DFT results

According to GGA-PBEsol, B2 TiRu (Pm-3m) (+3% biaxial strain in the (110) plane) has a frequency of the lowest Γ-point optical mode (negative values denote imaginary frequencies) of 197.6 cm⁻¹, an electron-phonon coupling strength λ of 0.146 and an electronic mean free path at room temperature of 30.66 nm.
At the DFT-LDA level, HfC2 (P6/mmm) shows a density of states N(E) averaged over approximately E_F ± 0.2 eV of 0.280 states/eV per atom and an average electron speed at the Fermi level of 8.766 10⁵ m/s.
According to PET-OMAD-S (machine-learned potential), LiAgIn2Te4 (I-4) has an E_f of -0.40 eV atom⁻¹.
At the PW91 level, Mg4SnGe (P4/mmm) (remark: doubtful: it includes the strain energy of another functional's geometry) shows an enthalpy of mixing ΔH_mix from the Fm-3m end members Mg2Ge and Mg2Sn of 15.50 meV atom⁻¹.